Simulation summary

r²SCAN run on GaSb (gallium antimonide) (F-43m), under [221] uniaxial tensile stress finished: interatomic distance of the most elongated Ga-Sb neighbor pair at 0% strain in tension = 2.657 angstrom, interatomic distance of the most elongated Ga-Sb neighbor pair at 1% strain in tension = 2.670 angstrom, interatomic distance of the most elongated Ga-Sb neighbor pair at 2.5% strain in tension = 2.692 angstrom, interatomic distance of the most elongated Ga-Sb neighbor pair at 5% strain in tension = 2.731 angstrom, interatomic distance of the most elongated Ga-Sb neighbor pair at 7.5% strain in tension = 2.773 angstrom, interatomic distance of the most elongated Ga-Sb neighbor pair at 10% strain in tension = 2.817 angstrom